iron(II) pyrophosphate (Fe2P2O7) (C2/m), Sb at the P position, 1 in 6 by PBEsol+DMFT → largest lasting moment of a d shell in the paramagnet 3.873 μB, largest instantaneous moment of a d shell 3.890 μB
manganese(IV) chloride (MnCl4) (P2/c) by PBEsol+DMFT → largest lasting moment of a d shell in the paramagnet 3.144 μB, largest instantaneous moment of a d shell 3.361 μB
InCo2Y(001) surface (Pmma), 14.1 Å film by PBEsol+DMFT → largest lasting moment of a d shell in the paramagnet 0.625 μB, largest instantaneous moment of a d shell 1.547 μB, mass enhancement of the quasiparticles 1.873
Au3V (P63/mmc) by PBEsol+DMFT (remark: not the ground state) → largest lasting moment of a d shell in the paramagnet 3.125 μB, largest instantaneous moment of a d shell 3.333 μB
La3MnGaSe7 (P63), neutral Se vacancy (site 2 of 3), 24-atom cell by PBEsol+DMFT (remark: not the ground state) → largest lasting moment of a d shell in the paramagnet 4.728 μB, largest instantaneous moment of a d shell 4.757 μB
Ni2SeTe2 (P-1) by PBEsol+DMFT → largest lasting moment of a d shell in the paramagnet 0.078 μB, largest instantaneous moment of a d shell 1.029 μB, mass enhancement of the quasiparticles 1.215
InPt6Nb (P4/mmm), Sc at the Nb position, 1 in 4 by PBEsol+DMFT → largest lasting moment of a d shell in the paramagnet 0.036 μB, largest instantaneous moment of a d shell 1.691 μB
MoTiS2Se2 (P3m1), P at the S position (next to 3 Ti), 1 in 8 by PBEsol+DMFT → largest lasting moment of a d shell in the paramagnet 0.000 μB, largest instantaneous moment of a d shell 1.763 μB
SrRuRhSi2 (I-4m2) by PBEsol+DMFT → largest lasting moment of a d shell in the paramagnet 0.052 μB, largest instantaneous moment of a d shell 1.402 μB, mass enhancement of the quasiparticles 1.058
RbH4VO2F4 (C2/c) by PBEsol+DMFT → largest lasting moment of a d shell in the paramagnet 1.972 μB, largest instantaneous moment of a d shell 2.104 μB
edgarite (FeNb3S6), Zn at the Fe position, 1 in 4 by PBEsol+DMFT (remark: doubtful: the result may owe much to the strain of another method's geometry) → largest lasting moment of a d shell in the paramagnet 1.336 μB, largest instantaneous moment of a d shell 1.977 μB
hexagonal perovskite Ru2LaBa3O9 by PBEsol+DMFT → largest lasting moment of a d shell in the paramagnet 1.303 μB, largest instantaneous moment of a d shell 1.918 μB
TlMoOI4 (C2), two-dimensional (2D) nanosheet, 2 layers by PBEsol+DMFT (remark: not the ground state) → largest lasting moment of a d shell in the paramagnet 0.929 μB, largest instantaneous moment of a d shell 1.793 μB
Hf3Cr3As2P (P-6) by PBEsol+DMFT → largest lasting moment of a d shell in the paramagnet 0.455 μB, largest instantaneous moment of a d shell 1.993 μB, mass enhancement of the quasiparticles 1.404
NiCoAs (P-62m) by PBEsol+DMFT → largest lasting moment of a d shell in the paramagnet 0.277 μB, largest instantaneous moment of a d shell 1.432 μB
RuIr2Co (I4/mmm), (100) surface, 3.7 Å film by PBEsol+DMFT → largest lasting moment of a d shell in the paramagnet 0.932 μB, largest instantaneous moment of a d shell 1.678 μB, mass enhancement of the quasiparticles 1.760